Simulation summary

formula	system	theory	remark	initial-state contribution to the Be 1s core-level shift relative to the perfect crystal [eV]	final-state term of the Be 1s CLS (referenced to the defect-free bulk) [eV]
alpha-BeO	B atom occupying a Be lattice site complexed with a missing O atom, charge +1, atom: Be with 3 O at 1.61 to 1.63 Å, 1.7 Å from the defect	r²SCAN ΔSCF	such values missed their lab check, which had only other elements; functionals differ on Be's initial-state shifts	0.96	-0.50